## Mn4InCo7Si4 (space group Immm, no. 71), close pair
PBEsol results
DOS near EF (about ±0.4 eV): 0.466 states/eV per atom
spin polarization around the Fermi energy: 10.09 %
net spin magnetization integrated over the cell: 40 Bohr magnetons
maximum local spin moment: 3.052 Bohr magnetons

## Z-phase TaCrN
LDA results
DOS near EF (about ±0.4 eV): 0.362 states/eV per atom